Simulation summary

| compound | case | method | remark | ΔEB(O 1s, initial state) with respect to the pristine-film O average [eV] | O 1s binding energy shift in the initial-state approximation, relative to the same atom without the defect [eV] |
|---|---|---|---|---|---|
| InGaZnO₄ (amorphous, low density, 5.53 g/cm³) | O atom (bonded to 1 In, 1 Ga and 1 Zn; 2.76 Å from the defect) at an O vacancy holding one H (charge -1; as H on metal; the missing O was bonded to 3 In and 1 Ga; nearest metals Ga at 1.9 Å, In at 2.6 Å, In at 2.7 Å, In at 3.1 Å and Ga at 3.2 Å) | r²SCAN | not checked against measurements; a learned potential made the glass; metals trap two of the electrons, and in HSE06 such forms are almost never as stable as charge +1; includes a lasting rearrangement of the glass; without the cell's charged background, about 0.2 eV higher per unit of positive charge; with the core hole its sign may differ | -0.29 | -0.03 |